Calculated properties

| crystal | method | remark | reaction energy for separately adsorbed reactants and products [eV] |
|---|---|---|---|
| reaction Mo(Cp)* + H* → Mo* + CpH* on Mo(111) | r2SCAN+rVV10//rev-vdW-DF2 | this method puts whole depositions too far uphill | 1.29 |
| H-transfer step from adsorbed CH₃C(CH₂)CH₃ to the Ru(0001) surface, CH₃C(CH₂)CH₃* → CH₃C(CH)CH₃* + H* | RPBE//rev-vdW-DF2 | not checked against measurements | -0.33 |